Within LDA, C$_4$H$_7$I$_2$NS$_2$ [Cc, No. 9] (at 10 GPa) is found to have a hole mass (harmonic mean over directions) of 1.458 m_e.

Within mTASK, PbHgSe2 [Pnma] (remark: doubtful) is found to have a hole mass (harmonic mean over directions) of 0.481 m_e.

Within GLLB-SC, ZnGaAlS4 [I-4] is found to have a hole mass (harmonic mean over directions) of 0.584 m_e.

Li$_2$MgSe$_4$Si [I-42m, No. 121] was studied in LDA, where its hole mass (harmonic mean over directions) equals 1.210 m_e.

Within MS0, AgAlS$_4$Si [I-4, No. 82] is found to have a hole mass (harmonic mean over directions) of 1.646 m_e.

Within r²SCAN, InGa3Al2N6 [C222] is found to have a hole mass (harmonic mean over directions) of 0.475 m_e.

NiO$_8$Pt$_3$ [P-3m1, No. 164] was studied in LDA+U, where its hole mass (harmonic mean over directions) equals 2.233 m_e.

ordered Mg$_{0.75}$Hg$_{0.25}$S$_{0.75}$Se$_{0.25}$ [Amm2, No. 38] was studied in PBEsol+U, where its hole mass (harmonic mean over directions) equals 0.449 m_e.

Within PBEsol, ordered Cd$_2$Sn$_{0.5}$Si$_{0.5}$O$_4$ [P2/m, No. 10] (at 4.5 GPa) (remark: doubtful) is found to have a hole mass (harmonic mean over directions) of 4.839 m_e.

Within r2SCAN+rVV10, NiOs$_2$PdSn$_4$Ta$_4$ [I-4, No. 82] ((001) in-plane biaxial strain of +3%, no out-of-plane cell relaxation) (remark: doubtful) is found to have a hole mass (harmonic mean over directions) of 0.845 m_e.

Within PBEsol, AlKSe$_2$ [I4/mcm, No. 140] ((001) in-plane biaxial strain of +2.4%, no out-of-plane cell relaxation) (remark: doubtful) is found to have a hole mass (harmonic mean over directions) of 1.228 m_e.

ordered K$_2$LiAl$_{0.5}$Ga$_{0.5}$P$_2$ [I222, No. 23] (at 4 GPa) was studied in r²SCAN (remark: doubtful), where its hole mass (harmonic mean over directions) equals 0.965 m_e.

Within PBEsol, Al$_2$F$_8$Hf [C2/m, No. 12] (+1% equibiaxial strain in (010)) is found to have a hole mass (harmonic mean over directions) of 1.851 m_e, an energy relative to the unstrained cell of 0.960 meV/atom and a mean in-plane stress, positive in tension of 1.556 GPa.

Within r²SCAN, Na3LiS4 [Amm2] is found to have a hole mass (harmonic mean over directions) of 2.293 m_e.

Within mBJ, GeSe2 [I-42d] (at 2 GPa) is found to have a hole mass (harmonic mean over directions) of 0.545 m_e.

Within optB88-vdW, BaPdS2 [Cmcm] (-3% biaxial strain in the (001) plane) (remark: doubtful) is found to have a hole mass (harmonic mean over directions) of 1.270 m_e.

AlKS$_2$ [C2, No. 5] was studied in r²SCAN (remark: doubtful), where its hole mass (harmonic mean over directions) equals 2.514 m_e.

Ac$_2$HfN$_2$S$_2$ [I4/mmm, No. 139] was studied in r2SCAN+SOC, where its hole mass (harmonic mean over directions) equals 0.353 m_e.

Within TASK, C10H8BrAs3O2 [P21/m] is found to have a hole mass (harmonic mean over directions) of 1.558 m_e.

delafossite LaCuO2 [R-3m] (-1.5% biaxial strain in the (11-20) plane) was studied in r²SCAN (remark: doubtful), where its hole mass (harmonic mean over directions) equals 1.952 m_e.

Within LAK, LuO$_8$ScTa$_2$ [P2, No. 3] (remark: doubtful) is found to have a hole mass (harmonic mean over directions) of 2.264 m_e.

Within r2SCAN+D3(BJ), C$_7$H$_5$Bi [Pc, No. 7] is found to have a hole mass (harmonic mean over directions) of 0.580 m_e.

Within r²SCAN, Cs$_2$SiZn [Cmcm, No. 63] ((001) in-plane biaxial strain of -3%, no out-of-plane cell relaxation) is found to have a hole mass (harmonic mean over directions) of 0.510 m_e, an energy relative to the unstrained cell of 8.404 meV/atom and a mean in-plane stress, positive in tension of -1.285 GPa.

ordered Mg$_{0.5}$Zn$_{0.5}$PbTe$_2$ [Pmm2, No. 25] was studied in SCAN, where its hole mass (harmonic mean over directions) equals 0.403 m_e.

C$_4$H$_9$N$_5$ [C2/c, No. 15] (-1.5% equibiaxial strain in (001)) was studied in optB88-vdW, where its hole mass (harmonic mean over directions) equals 3.506 m_e, its energy relative to the unstrained cell equals 0.525 meV/atom and its mean in-plane stress, positive in tension equals -0.712 GPa.

BiCa$_4$ClS$_2$ [I4/mmm, No. 139] was studied in WC, where its hole mass (harmonic mean over directions) equals 0.340 m_e, its shear modulus (Hill average) equals 29.49 GPa, its Young's modulus (Hill average) equals 72.86 GPa, its elastic constant C11 equals 108.2 GPa and its elastic constant C12 equals 15.84 GPa.

CaZn7O8 [P3m1] was studied in vdW-DF-cx, where its hole mass (harmonic mean over directions) equals 0.639 m_e.

CdPb$_3$S$_5$Sn [R3m, No. 160] was studied in PBEsol (remark: doubtful: the gap is so narrow that the bands may be inverted), where its hole mass (harmonic mean over directions) equals 0.203 m_e.

Within r²SCAN, ScAlN2 [C2/m] (on the lattice of InAlN2) is found to have a hole mass (harmonic mean over directions) of 0.457 m_e.

ordered In$_{0.1}$Ga$_{0.1}$Al$_{0.8}$As$_{0.4}$P$_{0.6}$ [Pm, No. 6] (-0.75% equibiaxial strain in (001)) was studied in PBEsol, where its hole mass (harmonic mean over directions) equals 0.297 m_e, its energy relative to the unstrained cell equals 1.368 meV/atom and its mean in-plane stress, positive in tension equals -1.317 GPa.

Nb$_2$Pd$_3$S$_8$ [P-3m1, No. 164] was studied in HSE06+D3(BJ) (remark: doubtful), where its hole mass (harmonic mean over directions) equals 1.726 m_e.

ordered Ga$_{0.5}$Al$_{0.5}$Te [P-6m2, No. 187] was studied in r2SCAN+D3(BJ), where its hole mass (harmonic mean over directions) equals 0.307 m_e, its shear modulus (Hill average) equals 15.57 GPa, its Young's modulus (Hill average) equals 38.60 GPa, its elastic constant C11 equals 77.20 GPa and its elastic constant C12 equals 21.95 GPa.